DFT results

Calculations on Ta substituting for Ru at the Σ3 (111)[1-10] symmetric tilt grain boundary in CsCl-type RuAl (number of solute atoms per unit GB area = 1.62 nm⁻²) with RPBE (remark: not checked against measurements) yield a segregation energy from the same sort of site in bulk RuAl (negative if bound) (most stable site) of -0.48 eV.